Within MACE-MPA-0 (machine-learned potential), NiCa₂ in Pnma, #62 is found to have a lowest optical phonon at the zone centre (negative if imaginary) of 27.99 cm⁻¹.